Simulation summary

BaYCuSe3 (P2_1/m, #11) was studied in PET-OMat-S (machine-learned potential), where its lowest q = 0 optical phonon frequency ν_opt (minus sign if imaginary) equals 37.00 cm⁻¹.

Within optPBE-vdW, Hf2Ir2CoNiAl2 (P-4m2, #115) is found to have an electronic density of states near the Fermi level (within about 0.4 eV) of 0.529 states/eV per atom, a spin polarisation of the electronic states near the Fermi level of 10.55 % and a largest single-site spin moment (m_max) of 1.020 Bohr magnetons.